## interstitial Zn near the a-HfO2/a-InGaZn4O7 interface, 5.9 Å into the amorphous HfO2 from interface 1, bonded to 5 O at charge +2
r2SCAN results
remark: one site in one model; shallow levels aren't counted; includes a wider rearrangement of the stack
stable charge state q for any EF in the a-InGaZn4O7 gap: 2 e

## In_Al near the a-Al2O3/a-InGaZn4O7 interface, 0.9 Å into the amorphous Al2O3 from interface 2, at a site bonded to 5 O
HISS results
remark: one site in one model; shallow levels aren't counted
stable charge state q for any EF in the a-InGaZn4O7 gap: 0.00 e